amorphous oxide of In and Ga in the atomic ratio 1:2, In atom (with a share of the trapped electrons; neighbours O at 2.09, 2.18, 2.19 and 2.33 Å; nearest metal Ga at 2.96 Å; 1.95 Å from the defect) at an O vacancy (charge 0; the missing O was bonded to 3 In and 1 Ga; nearest metals Ga at 1.8 Å, In at 2.0 Å, In at 2.0 Å, In at 2.8 Å and In at 3.6 Å) | r2SCAN ΔSCF (remark: not checked against measurements; a learned potential made the glass) | In 3d core-level binding energy shift relative to the In average in the defect-free film: -0.44 eV